First-principles data

PBEsol gives beta-Mn-type Mo3Al2C (+1.6% strain along [111], no Poisson relaxation) a density of states within about 0.4 eV of the Fermi energy of 0.678 states/eV per atom, a strain energy of 3.920 meV per atom and a uniaxial stress σ (positive in tension) of 6.099 GPa. LDA gives Mg2Cu3ZnO6 (space group Pm) (remark: doubtful: a missing or small moment may come from starting with too little spin, or none) a density of states within about 0.4 eV of the Fermi energy of 0.287 states/eV per atom.